DFT results

Task: estimate the r2SCAN result for Ca diffusion along the Σ5 (310)[001] symmetric tilt grain boundary in fcc Rh (remark: this method missed its lab check).
Answer: activation energy for diffusion along [001] (including any defect formation energy) 2.91 eV, activation energy for diffusion along [1-30] (including any defect formation energy) 3.19 eV, activation energy difference relative to bulk diffusion, along the easiest direction -0.25 eV and Qgb,min − Q_bulk + E_seg -2.01 eV

Task: estimate the PBEsol result for O diffusion along the coincidence interface of Rh(111) with Al-terminated α-Al2O3(0001) (matched at 3:1 surface cells, rotated by 30°, Al2O3 strained by -2.2% and -2.2%) (remark: the same calculation in r2SCAN missed its lab check; an idealized interface; some host atoms leave their sites in the lowest form; the cell's two interfaces act on each other across the thin layer).
Answer: activation energy for diffusion along [-101] (including any defect formation energy) 0.98 eV and activation energy for diffusion along [1-21] (including any defect formation energy) 0.98 eV